DFT results

compound & space group & case & theory & remark & result \\
\hline
hexagonal InBe$_2$N$_2$Cl & P$\bar{6}$m2 & - & GGA-PBEsol & doubtful & hole mass (harmonic mean over directions) 0.854 m_e \\
orthorhombic tungsten molybdenum telluride W$_3$MoTe$_8$ & Pmm2 & +3% biaxial strain parallel to (010) & GLLB-SC & - & hole mass (harmonic mean over directions) 1.191 m_e \\
tetragonal lead tin oxide PbSnO$_2$ & P4mm & - & GGA-PBE & - & hole mass (harmonic mean over directions) 1.781 m_e \\
trigonal Zn$_2$Cd$_2$S$_3$Se & P3m1 & uniaxially strained by +3.6% along [1$\bar{1}$00], zero transverse strain & GGA-PBEsol & - & hole mass (harmonic mean over directions) 0.327 m_e; energy relative to the unstrained cell 7.247 meV/atom; uniaxial stress, positive in tension 3.057 GPa \\